1. C6H16Br4Cu2N2 [P21/c]: r2SCAN+rVV10 me* along b 0.64 m₀, conduction-band effective mass along the [10−1] axis 0.65 m₀, electron effective mass at 24° from [101] 1.2 m₀
2. Br7 Hg2 Rb3 [Cmmm]: r2SCAN+rVV10 electron effective mass along the a axis 0.23 m₀, electron effective mass along c 0.29 m₀, me* along b 0.38 m₀
3. K3GdAs2S8 [C2/c]: r2SCAN+rVV10 electron effective mass along a direction 31° from the reciprocal axis c* 0.81 m₀, effective mass mn* for electrons 31° away from the a axis 1.1 m₀, me* along b 1.6 m₀
4. Ba2ZnF6 [Cmce]: DFT-r2SCAN me* along b 0.57 m₀, electron effective mass along c 0.57 m₀, electron effective mass along the a axis 0.77 m₀